Calculated properties

Formula & Case & Functional & Remark & Result \\
\hline
aqueous HF–HCl etching of the Si-O bond of Si(OH)₂-O in the ring cluster Si(OH)₂O(SiH₂O) (model of strained SiO₂) & 3 more waters included explicitly, 1 mol dm⁻³ etchant with its components already associated, proceeds associatively & ωB97M-V/C-PCM//B3LYP-D4 & this method missed its lab check; the change with temperature is unreliable & log10(k_Eyring/s⁻¹) per bond at 80 °C with 1 mol/L pre-associated etchant 7.0 \\
aqueous Si-Si bond cleavage of Si(OH)₂-Si by water with H₃PO₄ assisting, ten-atom silicon cage capped with H, edge site, as on the (100) face (cluster model) & associative pathway, 3 additional explicit waters, etchant concentration 1 mol/L & LC-ωPBE-D3(BJ)/SMD//B3LYP-D4 & this method missed its lab check; the change with temperature is unreliable & log10 of the Eyring rate constant per bond (s⁻¹) at 80 °C and 1 M etchant -3.7; log10 of the Eyring rate constant per bond (s⁻¹) at 160 °C and 1 M etchant -2.8 \\
OH⁻-induced splitting of Si(OH)F₂-OSiH₃ (SiO₂ model cluster) at its Si–O bond under aqueous conditions & no explicit water beyond the model, etchant concentration 1 mol·L⁻¹, associative mechanism & DLPNO-CCSD(T)/CBS//B3LYP-D4 plus ωB97M-V/SMD solvation & this method missed its lab check; the change with temperature is unreliable; with so few waters the barrier may be far off & log10 of the Eyring rate constant per bond (s⁻¹) at 80 °C and 1 M etchant 1.4 \\
Si-H bond scission in Si(OSiH₃)₂(SiH₃)-H by water, helped by H₃PO₄, in aqueous solution (cluster model of native silicon oxide) & associative pathway, 3 additional explicit waters, etchant concentration 1 mol/L & PBE0-D3(BJ)/SMD//B3LYP-D4 & this method missed its lab check; the change with temperature is unreliable & log10 of the Eyring rate constant per bond (s⁻¹) at 80 °C and 1 M etchant -2.6; log10 of the Eyring rate constant per bond (s⁻¹) at 160 °C and 1 M etchant -1.9 \\